DFT results

Crystal & Space group & Case & Functional & Distance between H and its nearest neighbor Sb in the -1 charge state [Å] \\
\hline
BiSbTe$_{3}$ & P2/m & hydrogen in an interstitial position ($\mathrm{H_{i}}$), an ordered alloy & r2SCAN+rVV10 & 1.78 \\